Zr₂Pd₂Au(1 1 0) surface (Cmcm, orthorhombic), outermost layer Pd, subsurface Zr; r2SCAN; tensile surface stress τ averaged over in-plane directions 1.7 N/m
PtBr (R-3m, rhombohedral); HSE06; theoretical energy band gap of an isolated layer 1.94 eV
Ba2Mn2OSe2F2 (I4/mmm), (101) surface, ending in Ba over F, from the bulk band edges; HSE06; electron affinity χ 0.61 eV
NbRhGe (F-43m), interstitial H, in the growth that favours it most; r2SCAN with HSE06 band edges; defect formation energy of the +1 charge state for EF at the valence band edge 0.61 eV; defect formation energy of the 0 charge state for EF at the valence band edge 1.95 eV; defect formation energy of the -1 charge state for EF at the valence band edge 3.38 eV
RbTlPbS₂ (C2/m, monoclinic); r2SCAN+rVV10; atomic volume 32.5 A^3/atom
antifluorite Mg₂C, C-site B (BC); r2SCAN with HSE06 band edges; emission linewidth at 300 K for hole capture by the -1 charge state 0.30 eV
B-Ta2O5 (C2/c), interstitial Mo; HSE06; ε(+5/+6) − Ev 1.78 eV; Ec − ε(+5/+6) 2.92 eV; ε(+2/+3) − Ev 3.40 eV; Ec − ε(+2/+3) 1.30 eV; ε(+1/+2) − Ev 3.41 eV; Ec − ε(+1/+2) 1.29 eV
orpiment (As2S3) (P21/c), Cr on As's site, site 4e at 0.38 0.18 0.01; r2SCAN+rVV10 with HSE06 band edges; emission linewidth at 300 K for hole capture by the -1 charge state 0.36 eV
KCdCl3 (Pnma), (001) surface, ending in Cl over K; r2SCAN+rVV10; ESS − EV (filled surface states) 0.12 eV; tensile surface stress τ averaged over in-plane directions -0.1 N/m
D019 YAl₃ (P6₃/mmc, hexagonal), neutral Y-site vacancy (VY), in the yttrium-rich limit; r2SCAN; defect formation energy 3.37 eV
Sr₂DyCu₂GaO₇(3 1 0) surface (Ima2, orthorhombic), outermost layer Ga, subsurface O and, on the other side, outermost layer Cu, subsurface Cu and SrO₂; r2SCAN; avg. surface energy γs 1.32 J/m2; average of the principal surface stresses (mean of both faces, tension positive) 0.5 N/m
Dy4PdGa12 (Im-3m), neutral Dy vacancy, Dy-rich; r2SCAN; unrelaxed defect formation energy 3.67 eV; change in total magnetic moment excluding 4f moments 0.0 Bohr magnetons
Ba₅SrMg₄(1 0 0) surface (P4/mmm, tetragonal), outermost layer 4 Mg (out of SrMg₄), subsurface 5 Ba and, on the other side, outermost layer Sr (out of SrMg₄), subsurface 5 Ba; r2SCAN; avg. surface energy γs 0.50 J/m2; average of the principal surface stresses (mean of both faces, tension positive) 0.2 N/m
Cu₂HgGeTe₃S(1 0 0) surface (Cm, monoclinic), outermost layer Hg, subsurface Cu₂Ge; r2SCAN+rVV10; work function 4.51 eV
Ba₂Mg₀.₇₅Zn₀.₂₅TeO₆ (Fm-3m, cubic), substitutionally disordered alloy; HSE06; theoretical bandgap energy 3.53 eV
Ca2GaRuO6 (P21/c), (10-1) surface, ending in half a plane of O over half a plane of O and O; r2SCAN; outward displacement of the outermost O atoms relative to the slab centre -0.16 Å
AsTeSe₄(1 1 -1) surface (C2/m, monoclinic), outermost layer Se, subsurface Se and Se; r2SCAN+rVV10; work function 5.12 eV
MgO (Fm-3m, cubic), H interstitial neighboring Mg-site Na (Hᵢ–Na_Mg); HSE06; ε(-2/0) − Ev 5.40 eV; Ec − ε(-2/0) 1.14 eV
BaIn2P2 (P63/mmc), (10-10) surface, ending in In (out of InP) over P (out of InP) and Ba, from the bulk band edges; HSE06; electron affinity χ 1.88 eV
Ag₃PSe₄ (Pmn2₁, orthorhombic), Se-site F (FSe), 4b lattice site, (x, y, z) = (0.23, 0.64, 0.5), growth limit where this defect forms most easily; r2SCAN with HSE06 band edges; defect formation energy with EF halfway between the VBM and CBM 1.15 eV
diamond-cubic Ge, B substitutional (BGe); HSE06; defect magnetic moment μ in the q = -1 state 0 Bohr magnetons
Ca₂Cu₆P₅(0 0 1) surface (I4/mmm, tetragonal), outermost layer a half-occupied layer of P, subsurface Ca; r2SCAN; work function 3.90 eV
PtP₂O₆F₂ (P-3, trigonal); r2SCAN+rVV10; E_exf 13.9 meV Å⁻²; E_exfol/atom 25 meV atom⁻¹; single-layer ionisation potential 8.01 eV
sorensenite (Na₄Be₂SnSi₆O₁₈·2H₂O), (1 0 0) surface plane, outermost layer a half-occupied layer of Be, subsurface 2 O; r2SCAN; specific surface energy 0.68 J/m2